Computed values

When Ti at the Σ9 (221)[1-10] symmetric tilt grain boundary in fcc Ir (1.13 solute atoms per nm²) is calculated with DFT (PBEsol) (remark: the same calculation in r2SCAN missed its lab check), the impurity segregation energy at its preferred segregation site, relative to its preferred site in bulk iridium (negative if bound) is -0.21 eV.
We ran DFT (PBEsol) on tungsten diffusion along the coincidence-site-lattice interface between iridium (111) and titanium-terminated TiN(111) (16:13 supercell match, relative rotation 13.9°, with the strain (0.8% and 0.8%) applied to TiN) (remark: the same calculation in r2SCAN missed its lab check; an idealized interface; metastable, as the host can rebuild around the defect) and found that its segregation energy relative to the most stable site in bulk Ir (negative = favourable) is 0.18 eV.
We ran r2SCAN meta-GGA on H diffusion along the Ir(111)/Ta-terminated WC-type TaN(0001) coincidence interface (16:13 supercell match, relative rotation 13.9°, with the strain (2.7% and 2.7%) applied to TaN) (remark: this method missed its lab check; an idealized interface) and found that its segregation energy relative to the most stable site in bulk Ir (negative = favourable) is -1.33 eV.
We ran DFT (PBEsol) on Cl diffusion along the coincidence interface of Ir(111) with bcc Ta(110) (matched at 6:5 surface cells, rotated by 19.5°, Ta strained by 0.8% and -1.3%) (remark: the same calculation in r2SCAN missed its lab check; an idealized interface; metastable, as the host can rebuild around the defect) and found that its segregation energy relative to the most stable site in bulk Ir (negative = favourable) is -1.63 eV.